* TaPt2Pd in Pmmn, (100) facet, film thickness 13.6 Å: HISS workfunction 4.99 eV
* La2PdAs in Cmcm, (001) surface, 8.7 Å film: r2SCAN meta-GGA workfunction 2.89 eV
* RuCo4Ni3 in Pmm2, (110) surface, 6.1 Å film: r2SCAN meta-GGA (remark: doubtful) workfunction 4.94 eV
* Ca3WN3 in P63/m, (0001) surface, 12.5 Å film: r2SCAN meta-GGA (remark: doubtful) workfunction 2.81 eV
* Fe5PtPdNi3 in Amm2, (010) facet, film thickness 3.6 Å: HSE06 hybrid DFT workfunction 4.59 eV
* VIr3 in Pm-3m, (311) surface, 3.4 Å film: DFT-LDA workfunction 4.74 eV
* Ca2Pd2Bi, thin film exposing the (100) face, around 8 Å in thickness, indices relative to the ordered structure's axes, outermost Ca exchanged for Ba: GGA-PBEsol workfunction 2.14 eV
* GaAl5 in P-6m2, (11-20) facet, film thickness 4.3 Å: r2SCAN meta-GGA (remark: doubtful) workfunction 4.22 eV
* V2Ru, thin film exposing the (0001) face, parent-cubic {111} orientation, thickness of about 13 Å, with replacement of the outermost vanadium by chromium: GGA-PBEsol workfunction 4.51 eV
* Ir6NiGa5, thin film exposing the (001) face, parent-cubic {110} orientation, thickness of about 13 Å, with replacement of the outermost gallium by indium: DFT-LDA (remark: doubtful) workfunction 4.83 eV
* Ti6Sn2O in P-3m1, (0001) facet, film thickness 9.4 Å: r2SCAN meta-GGA workfunction 4.33 eV
* NbInS2 in P-6m2, (11-20) facet, film thickness 4.9 Å: GGA-PBEsol workfunction 4.17 eV